DFT results

formula	symmetry	system	theory	result
HfNb$_3$C$_4$	C2/m	-	r²SCAN	ρ(300 K) 28.3 uOhm cm
rhombohedral LaGaO$_3$	R$\bar{3}$c	carriers: electrons	HSE06 with spin-orbit coupling where it matters, at 300 K	HSE06 electron DOS mass 0.49 m₀